crystal; system; functional; remark; result
C at the Σ3 (111)[1-10] symmetric tilt grain boundary in fcc Ir; one solute atom per 0.77 nm²; r2SCAN; this method missed its lab check; segregation energy at the most stable site, relative to an interstitial site in bulk Ir (negative = favorable segregation) 0.02 eV
hydrogen at the coincidence-lattice interface of iridium (111) with the titanium-terminated (111) face of TiN; 1 solute per 1.02 nm², 16:13 surface unit cell match, twist angle 13.9°, TiN strain 0.8% and 0.8%; PBEsol; "not checked against measurements; an idealized interface, with no sites tried inside the TiN"; segregation energy at the most stable site, relative to an interstitial site in bulk Ir (negative = favorable segregation) -0.76 eV
nitrogen at the coincidence-lattice interface of iridium (111) with the (0001) face of β-phase Si3N4; substitutional on Ir (0.2 Å from the interface plane, one solute per 1.60 nm²), 25:3 commensurate cells, misorientation 30°, Si3N4 strains 3.2% and 3.2%; r2SCAN; "not checked against measurements; an idealized interface, with no sites tried inside the Si3N4; the solute relaxes over 1 Å off that site"; energy of the segregated solute minus that of the solute on an interstitial site in bulk Ir -1.77 eV
B segregant at the O-terminated Ir(111)/SiO2(0001) coincidence interface (SiO2 as α-quartz); minimum-energy interstitial site, 1 solute atom/0.83 nm², supercell matching 13:4 surface cells, rotation θ = 13.9°, ε(SiO2) = -0.4%, -0.4%; r2SCAN; "not checked against measurements; an idealized interface, with no sites tried inside the SiO2; the partner has distorted; an atom of the other material was displaced"; energy of the segregated solute minus that of the solute on an interstitial site in bulk Ir -4.01 eV
B at the coherent Ir(111)/Ru(0001) interface; occupying the Ir lattice site 4.1 Å from the boundary plane, 0.77 nm² of interface per impurity atom, 1:1 surface cell coincidence, in-plane misorientation 0°, Ru slab strained by 0.5% and 0.5%; r2SCAN; "not checked against measurements; an idealized interface, with no sites tried inside the Ru; the solute relaxes over 1 Å off that site"; energy of the segregated solute minus that of the solute on an interstitial site in bulk Ir 0.63 eV
C at the Ir(111)/TaN(0001) coincidence interface with N-terminated WC-type TaN; 1 solute per 1.02 nm², 16:13 surface unit cell match, twist angle 13.9°, TaN strain 2.7% and 2.7%; PBEsol; "not checked against measurements; an idealized interface, with no sites tried inside the TaN"; segregation energy at the most stable site, relative to an interstitial site in bulk Ir (negative = favorable segregation) -1.30 eV